Simulation summary

CaLa3Pt2Si2 (Pm) by r2SCAN meta-GGA -> volume 25.5 Å³/atom
GdOH (R-3m), (0001)-plane biaxial strain: -1.5% by r2SCAN meta-GGA -> volume 13.0 Å³/atom
PtSbS (P2_13), under an applied pressure of 6 GPa by DFT (PBEsol) -> volume 18.8 Å³/atom
SrTaBiO6 (P312) by HSE06 hybrid DFT -> volume 15.3 Å³/atom
Zr2MnIr2NiAl2 (P-4m2) by HSE06 hybrid DFT -> volume 14.9 Å³/atom
La4Y4SnGe3S2 (Amm2) by DFT (PBEsol) -> volume 28.2 Å³/atom
MgCdZn4O6 (P3), (0001)-plane biaxial strain: +3% by MACE-MPA-0 (machine-learned potential) -> volume 13.4 Å³/atom
Ru2Co2Ag (I4mm) by PET-OMat-S (machine-learned potential) -> volume 13.3 Å³/atom
Tl6AlGaPtO8 (F-43m) by DFT (PBEsol) -> volume 15.9 Å³/atom
HfTiNbPb (P4mm) by HSE06 hybrid DFT -> volume 20.0 Å³/atom
NaTaI6 (C2/m) by r2SCAN+D3(BJ) -> volume 38.9 Å³/atom
La3Si2 (P4/mbm) by N12 -> volume 26.2 Å³/atom
SnZnGe2O6 (R3), R3 ordering, 42% unlike pairs by SevenNet-l3i5 (machine-learned potential) -> volume 15.2 Å³/atom
CoFe3N4 (Fmm2) by MACE-MPA-0 (machine-learned potential) -> volume 9.7 Å³/atom
CuPt-ordered In2AsSb, under an applied pressure of 2 GPa by DFT (PBEsol) -> volume 30.2 Å³/atom
Cd8Pb (I4/mmm) by DFT (PBEsol) -> volume 22.2 Å³/atom
Mn2Se3 (R-3c) by r2SCAN meta-GGA -> volume 20.5 Å³/atom
NaLiBeGeSe4 (I-4) by r2SCAN meta-GGA -> volume 23.1 Å³/atom
In2Hf2O7 (C2/m) by HSE06 hybrid DFT -> volume 15.1 Å³/atom
PtAs (P63/mmc) by HSE06 hybrid DFT -> volume 17.5 Å³/atom
MgLi2SiS4 (I-42m) by HSE06 hybrid DFT -> volume 19.9 Å³/atom
Rb2AuTlF6 (Fm-3m) by DFT (PBEsol) -> volume 18.6 Å³/atom
Pb3SnS4 (Cmmm) by MACE-MPA-0 (machine-learned potential) -> volume 26.7 Å³/atom
MnCo4Ga3 (Pmmm), (100)-plane biaxial strain: +0.8% by DFT (PBEsol) -> volume 11.6 Å³/atom